First-principles data

Li4YOsO6 (C2, No. 5) by r²SCAN → field gradient Vzz (Os) -1.78 ×10²¹ V/m², field gradient's asymmetry (Os) 0.69, quadrupole coupling size (Os) 37.0 MHz, highest NQR line (Os) 19.9 MHz
Hf3Ir2Si3 (Cmcm, No. 63), 193Ir Mössbauer parameters by r²SCAN → quadrupole splitting (Ir) -1.15 mm/s, field gradient Vzz (Ir) -6.56 ×10²¹ V/m², field gradient's asymmetry (Ir) 0.95